We ran r²SCAN on an O atom (bonded to 2 In and 1 Ga at 1.83 to 2.11 Å) in low-density a-InGaZnO4 (ρ = 5.53 g/cm³) (defect-free, quenched sample 7) (remark: such values missed their lab check; a learned potential made the glass) and found that its C_Q(¹⁷O) is 4.62 MHz and its electric field gradient asymmetry parameter is 0.27.